Hf2NbVGe2 (Immm, #71) was studied in r2SCAN, where its L* value equals 78, its redness (a*) equals 0.00, its CIELAB b* equals 4 and its metric chroma C*ab equals 4. Within r2SCAN, Ti5CN4 (R-3m, #166) is found to have a L* value of 64, a redness (a*) of 23, a CIELAB b* of 12 and a metric chroma C*ab of 26. Within r2SCAN, Nb5GaSn2 (I4/mcm, #140) is found to have a L* value of 78, a redness (a*) of 0.00, a CIELAB b* of 3 and a metric chroma C*ab of 3. Within r2SCAN, V2InC (P63/mmc) is found to have a L* value of 78, a redness (a*) of 1, a CIELAB b* of 2 and a metric chroma C*ab of 2.